According to r2SCAN + harmonic transition-state theory, Ar migration by the interstitial mechanism in OsAl (space group Pm-3m) (remark: not checked against measurements; the small cell strains the interstitial, raising its energy; the small cell strains the saddle, raising its energy; most of the impurity would be trapped at vacancies, so a measured diffusivity would be lower) has a common logarithm of the diffusion constant in m² s⁻¹ at 100 °C of -13.6, a common logarithm of the diffusion constant in m² s⁻¹ at 400 °C of -10.7, a common logarithm of the diffusion constant in m² s⁻¹ at 800 °C of -9.4, an activation energy for diffusion from the Arrhenius slope at 400 °C of 0.48 eV and a log10 D_0 (D_0 in m²/s, T = 400 °C) of -7.1. At the HISS level, B on Al's site next to interstitial H in wurtzite AlN (space group P63mc) (net spin 1 μB at charge 0 and 0 μB at charge -1, in a metastable form at charge 0) (remark: one charge is never the lowest (negative U); such barriers missed their lab check, and real ones can be far lower) shows a non-radiative hole-capture barrier by Marcus theory, starting from charge state -1 of 0.60 eV. According to HSE, In on Ga's site next to Li on Ga's site in wurtzite GaN (space group P63mc) (charge 0, spin 1, about C1 symmetry, nucleus: Ga with 4 N at 1.91 to 1.96 Å, 1.96 Å from the atom with the most spin) (remark: the isotropic part lacks core polarization) has a ⁶⁹Ga A-tensor eigenvalue of least magnitude of -45.1 MHz, a ⁶⁹Ga A-tensor eigenvalue of intermediate magnitude of -48.0 MHz and a principal value of A(⁶⁹Ga) with the greatest magnitude of -49.1 MHz. According to HSE06 (partly with r2SCAN force constants) + T-matrix and Boltzmann transport, a substitutional Zn impurity at the Ga site in alpha-gallium(III) oxide (space group R-3c) (1 × 10^20 defects per cm^3, each with charge +1 and 2 unpaired electrons, no phonon scattering by free carriers) (remark: the same calculation in r2SCAN missed its lab check on dopants that give free carriers; the defect's scattering is probably a little low; leaves out scattering by the defect's spin or reorientation; the change in the bonds probably reaches beyond the atoms calculated) has a mean phonon-defect scattering rate τ⁻¹ at a frequency of 1.5 THz of 3.1 ns⁻¹, a mean phonon-defect scattering rate τ⁻¹ at a frequency of 2 THz of 11 ns⁻¹, a mean phonon-defect scattering rate τ⁻¹ at a frequency of 3 THz of 94 ns⁻¹, a mean phonon-defect scattering rate τ⁻¹ at a frequency of 4 THz of 82 ns⁻¹, a mean phonon-defect scattering rate τ⁻¹ at a frequency of 6 THz of 84 ns⁻¹ and a mean phonon-defect scattering rate τ⁻¹ at a frequency of 8 THz of 120 ns⁻¹. According to HSE, H_O (one H on an O site) in amorphous In-Ga-Mg oxide with In:Ga:Mg = 1:1:1 (remark: a learned potential made the glass; not checked against measurements; leaves out levels buried in the valence band; some of its traps are shallow in r2SCAN, and may ionise in a larger cell) has a standard deviation over sites of the occupied Kohn-Sham defect level, charge -1 of 0.27 eV. At the transition-state theory with Eckart tunneling on PW6B95-D3(BJ)//ωB97X-D3(BJ) level, the gas-phase ligand exchange Si(CH3)3(N(CH3)2) + SiCl(CH3)3 → SiCl(CH3)2(N(CH3)2) + Si(CH3)4 (remark: not checked against measurements) shows a decadic logarithm of the reaction rate constant in cm³ per molecule per second at 100 °C in the high-pressure limit of -45.6, a decadic logarithm of the reaction rate constant in cm³ per molecule per second at 200 °C in the high-pressure limit of -39.3, a decadic logarithm of the reaction rate constant in cm³ per molecule per second at 300 °C in the high-pressure limit of -35.2 and a decadic logarithm of the reaction rate constant in cm³ per molecule per second at 400 °C in the high-pressure limit of -32.3. At the r2SCAN+rVV10 level, the reaction Te-O + NH3 → Te-NH2 + H-O of one molecule with one Te-O bond in non-crystalline TeO2 (attack at the Te of one TeO4 unit, 1.99 Å bond taken as typical, leaving O shared by 2 Te with a bridging angle of 126°) (remark: a learned potential made the glass) shows a zero-point contribution to the precursor-state energy (referenced to the gas-phase molecule and pristine glass) of 0.14 eV. According to HSE, Os on Sn's site in rutile SnO2 (space group P42/mnm) (net spin 2 μB at charge +2 and 3 μB at charge +1, in a metastable form at charge +2) (remark: such energies were too low in their lab check) has a vertical emission energy for radiative capture of an electron by the defect in charge state +2 of 1.19 eV and an E_abs for hole photoemission to the valence band from q = +2 (vertical) of 1.67 eV. At the r²SCAN level, the 13 non-hydroxyl O atoms (those within 4 Å of the defect) at interstitial H (charge +1; as a hydroxyl; nearest metals Zn at 2.3 Å, Zn at 2.4 Å, Zn at 2.4 Å, Ga at 2.6 Å and Zn at 3.1 Å) in amorphous gallium-zinc oxide (1:5 Ga:Zn) (remark: not checked against measurements; a learned potential made the glass; includes a lasting rearrangement of the glass; without the cell's charged background, about 0.2 eV higher per unit of positive charge) shows a mean initial-state O 1s core-level shift (CLS) in binding energy vs. the same atoms without the defect of 0.21 eV. According to r2SCAN on HSE06 geometries, C on O's site next to W on Hf's site in monoclinic HfO2 (space group P21/c) (charge -1, spin 1/2, on the O site with 4 Hf at a mean 2.20 Å, about C1 symmetry, nucleus: Hf with 7 O at 2.04 to 2.27 Å, 3.43 Å from the atom with the most spin) has a spin density integrated over the atom's Voronoi cell of 0.004 electrons. At the G0W0@ωB97X-D3(BJ)//ωB97X-D3(BJ) level, gaseous Ti(NMe2)4 (name: tetrakis(dimethylamido)titanium (TDMAT)) (remark: not checked against measurements) shows an ionisation energy of occupied level 7, counted from the highest, degenerate levels grouped of 13.5 eV, an ionisation energy of occupied level 8, counted from the highest, degenerate levels grouped of 14.7 eV, an ionisation energy of occupied level 9, counted from the highest, degenerate levels grouped of 15.0 eV, an ionisation energy of occupied level 10, counted from the highest, degenerate levels grouped of 15.4 eV, an ionisation energy of occupied level 11, counted from the highest, degenerate levels grouped of 15.7 eV and an ionisation energy of occupied level 12, counted from the highest, degenerate levels grouped of 19.5 eV. According to r2SCAN + transition-state theory, interstitial H in amorphous In-Zn oxide (In:Zn = 1:2) (156-atom sample no. 6) (remark: a learned potential made the glass; not checked against measurements) has a D_H/D_D at 100 °C of 1.5, a D_H/D_D at 200 °C of 1.3, a D_H/D_D at 300 °C of 1.3 and a D_H/D_D at 400 °C of 1.2.